{"compound": "Au₆La₂Tl", "space_group": "No. 164", "method": "HISS", "remark": "without LO-TO splitting", "highest-frequency Γ mode without LO–TO splitting [cm^-1]": 137}